Computed values

With RPBE//rev-vdW-DF2, we obtain for CH2* → CH* + H* on Ir(111) precovered with 5.8 I/nm² (cell cross-section 1.03 nm^2) (remark: an adsorbed state may be short-lived; the saddle is mainly another motion than the bond's breaking) an energy barrier for the surface reaction from the adsorbed initial state of 0.13 eV.

Calculations on the transition state of the gas-phase ligand exchange Pt(CH3)3Cp + AlH3 → PtH(CH3)2Cp + AlH2(CH3) (singlet path, step 1 of 2) with ωB97X-D3(BJ) yield a modulus of the imaginary frequency ω‡ of 328 cm^-1, a platinum–aluminum interatomic distance for the additional bond joining the reactants of 2.85 Å, a Pt–Al Mayer BO (additional inter-reactant bond) of 0.20 and a net Hirshfeld charge on the first reactant moiety of 0.23 e.

Calculations on a single gas-phase pair of neutral Cd atoms (lowest state found, referenced to the free atoms) with scalar-relativistic ωB97M-V (remark: not checked against measurements) yield an energy relative to the separated atoms at R = 2.4 Å of 1.073 eV, an energy relative to the separated atoms at R = 2.6 Å of 0.499 eV, an energy relative to the separated atoms at R = 2.8 Å of 0.214 eV and an energy relative to the separated atoms at R = 3 Å of 0.071 eV.

With r2SCAN+rVV10, we obtain for interstitial P in 2H-MoSe2 (remark: this charge state isn't settled) a P–Se nearest-neighbour bond length for charge +1 of 2.09 Å.